DFT (r2SCAN) run on ThGe₂O₆ [P3̄1m] finished: mean atomic volume = 12 Å3/atom
r2SCAN+U+rVV10 run on LiMnTiBr₆ [P1̄] finished: mean atomic volume = 26 Å3/atom
DFT (PBE) run on KFeH3 [P63/mmc], no spin finished: mean atomic volume = 12 Å3/atom
DFT (PBE) run on Li₂YGa [Pmma] finished: mean atomic volume = 23 Å3/atom